1. orthorhombic Cr-Mn-Ni compound CrMn3Ni2 (Amm2, no. 38), +1.6% (001) biaxial strain: PBEsol R at 589 nm 72.28 %, real refractive index (589 nm) 3.794, k (589 nm) 5.636, real refractive index (193 nm) 0.934, k (193 nm) 2.134
2. tetragonal BaCuNiO5Y (P4mm, no. 99): revTPSS R at 589 nm 42.07 %, real refractive index (589 nm) 1.338, k (589 nm) 1.942, real refractive index (193 nm) 2.037, k (193 nm) 0.675